Computed values

[HSE06] monoclinic HfO2 in P21/c, S on O's site next to a vacancy of O, charge +1, spin 1/2, on the O site with 3 Hf at a mean 2.08 Å and the O site with 3 Hf at a mean 2.08 Å, about C1 symmetry: total spin-up minus spin-down population of the Hf atoms = 0.62 electrons, total spin-up minus spin-down population of the O atoms = 0.30 electrons, total spin-up minus spin-down population of the S atoms = 0.08 electrons